O adsorbed on clean Al(111), coverage 1.2 nm⁻², reaction 1/2 O2(g) → O(surface), periodic surface cell, 0.83 nm² in area by RPBE//r2SCAN+rVV10 (remark: r2SCAN+rVV10 missed its lab check) -> coverage-averaged reaction energy, 0 → this coverage -3.85 eV
Si(111), with one Cl on each top Si atom, after adsorbing 3.5 Cl per nm², reaction Cl(g) → Cl(surface), 1.15 nm² cell by rev-vdW-DF2//r2SCAN+rVV10 (remark: r2SCAN+rVV10 missed its lab check on metals; a rebuilt layer, which a real surface needn't reach) -> coverage-averaged reaction energy, 0 → this coverage -2.20 eV